Q: What does PBEsol give for a (110)-oriented surface of niobium metal (Nb) [#229] (18.7 Å slab)?
A: The work function is 4.63 eV.
Measurements on it find a work function of 4.33 eV ((110) face, photoelectric).

Task: estimate the PET-MAD-S 1.6 (machine-learned potential) result for hafnium incorporated on the tungsten sublattice in TaWMoN3 [#156] (sublattice concentration 1/4).
Answer: substitution energy -3.79 eV

Q: What does PBEsol give for the (110) surface of tetragonal GeS2 [I-42d] (13.8 Å film)?
A: The ionization energy is 6.64 eV.

Q: What does r²SCAN give for a (001)-oriented surface of alpha-lead(II) fluoride [#62] (15.7 Å slab)?
A: The ionization energy is 6.79 eV.